compound	case	functional	remark	newly formed Si–F bond distance in the product state [angstrom]	newly formed N–H bond distance in the product state [angstrom]
a-Si3N4 with 4.3 NH2/nm² and 4.3 NH/nm²	etch step (*N)2(*NH)Si(NH2) + HF(g) + NH3(g) → (*N)(*NH)SiF(NH2) + *NH + NH3(g) (HF breaking the Si-N back bond (to *N), with NH3 as the proton's relay), Si site with initial Si-N bond lengths of 1.71, 1.71, 1.81 and 1.85 Å, cleavage of the 1.81 Å bond, 1.16 nm² surface cell	r2SCAN+rVV10	its edge-sharing tetrahedra may be unusually reactive; one patch of a glass that a learned potential made; one site of one small amorphous model; the surface is metastable, as it has a lower form	1.65	1.02